Our DFT code (r²SCAN) predicts that Cu2O doped to 10^15 cm⁻³ with strontium, grown at 860 °C in 10^0 bar of hydrogen with the anion chemical potential a fraction 1 of the way from the anion-poor to the anion-rich limit, and subsequently annealed at 500 °C (remark: hydrogen from H2 or its compound with the anion, whichever gives it the lower chemical potential; in holes, at the solubility limit) has a log10 of the maximum achievable doping in cm⁻³ of 20.23. r2SCAN predicts that orthorhombic Ac2SbO2 (space group Cmce) has a magnetic moment per atom of 0.00 μ_B/atom. r2SCAN predicts that rhombohedral gadolinium oxychloride (GdOCl) (space group R-3m) has a calculated direct band gap of 4.52 eV. r2SCAN gives rhombohedral intermetallic Er3Pt4 (11-20) (space group R-3) an electron work function of 4.06 eV. r2SCAN predicts that orthorhombic cesium niobium selenide CsNb2Se4 (space group Pmm2) has a largest atomic magnetic moment of 0.35 Bohr magnetons, a Js of 0.00 T and an E(lowest non-FM order) − E(FM) of -16 meV per magnetic atom. r²SCAN+rVV10 predicts that monoclinic potassium tetraiodozincate (K2ZnI4) (space group P21/m) has a calculated energy gap of 3.63 eV. r2SCAN predicts that H in an interstitial position (H_i) in cubic intermetallic PdGa (space group P213) has a binding energy of a single interstitial H atom of -0.69 eV, an effective volume of one added hydrogen atom of 4.2 Å3 and a change in the cell's net magnetic moment due to a single hydrogen interstitial of 0.00 Bohr magnetons. r2SCAN gives C14 Laves phase Cu3Mg2Si a magnetic moment per atom of 0.00 μ_B/atom. Our DFT code (PBEsol) predicts that Si: silicon with 2 B added and 3 Si removed, in charge state −1, structure 745c97 has an energy difference ΔE with respect to the starting configuration of -0.31 eV. r2SCAN gives B2 MgSc (space group Pm-3m) a ρ_calc of 2.47 g/cm^3, an energy of cohesion of 2.91 eV per atom and a Fermi-level density of states of 1.013 per eV per atom. r²SCAN+rVV10 gives defect chalcopyrite cadmium thiogallate (space group I-4) a ρ_calc of 4.03 g/cm^3, an energy relative to competing phases of -30 meV/atom and an energy of cohesion of 3.66 eV per atom. Experiment gives it a density of 4.03 g/cm³ (defect chalcopyrite). PBE predicts that cubic intermetallic Pt2Au (space group Fd-3m) has a volume per atom of 17.4 Å³ per atom. VASP (PBE) gives Si-containing Ge(001) at +0.5% strain in equilibrium with a reservoir of I at Δμ = −0.28 eV a surface free energy of 0.599 J/m², a distance in chemical potential to a phase boundary of 0.16 eV and an energy change on segregation of -0.0998 eV. Our DFT code (r²SCAN, Freysoldt) gives Al28Ga19B1N48:Sn at a strain of −2% a depth of the (+/−) level of -0.0844 eV, a U parameter of the defect centre of 0.264 eV and a vertical (optical) ionisation energy of 1.21 eV. r2SCAN gives tetragonal lithium magnesium titanium nitride Li2MgTi2N4 (space group P-4m2) a magnetic moment per atom of 0.00 μ_B/atom. r²SCAN+rVV10 predicts that Ni3CdN (space group Pm-3m) has a ρ_calc of 9.13 g/cm^3, an energy relative to competing phases of -116 meV/atom, an energy of cohesion of 4.30 eV per atom and a Fermi-level density of states of 0.49 per eV per atom.